First-principles data

formula	symmetry	case	theory	remark	result
Ti2AlO	No. 194	neutral point defect Vac_Ti, 32-atom supercell, elemental reference states	r²SCAN	-	formation energy 2.1 eV
ordered Hf0.25Zr0.75S1.5Se0.5	No. 10	point defect Te_Se, 12.5% Te-doped	HISS+SOC	-	computed widest gap near the Fermi level 1.211 eV; computed gap between filled and empty levels 1.211 eV
Al8Si	No. 139	(101)-oriented surface, film thickness 14.4 Å	LDA	doubtful	density of states within about 0.2 eV of the Fermi level 0.469 states/eV per atom
HfZrCoSi2	No. 12	neutral point defect Co_Hf, periodic cell with 30 atoms	HSE06	doubtful: the cells may be in different spin or electronic states, so their differences needn't come from the stated change	density of states within about 0.4 eV of the Fermi level 0.306 states/eV per atom
Ti4AuInC2	No. 187	-	HSE06	-	computed band gap 0.0 eV
MgY2Se3	No. 139	(110)-oriented surface, film thickness 11.2 Å	HSE06	doubtful: it includes the strain energy of another functional's geometry	surface energy 0.5 J/m²
Ba4Rh2Ag	I-42d	Pt substituting for Ag, 1 in 4	PBEsol	-	density of states within about 0.4 eV of the Fermi level 0.454 states/eV per atom
In3Se2S	No. 156	neutral point defect Vac_In (site 1 of 6), 36-atom supercell, elemental reference states	SCAN+rVV10	doubtful: it includes the strain energy of another functional's geometry	formation energy 3.2 eV